Q: What does PET-OMAD-S (machine-learned potential) give for Au2AgIn2Sn in P-4m2 (-1.5% isotropic strain within the (001) plane) (remark: without LO-TO splitting)?
A: The maximum zone-center phonon frequency (no LO-TO splitting) is 157 cm^-1.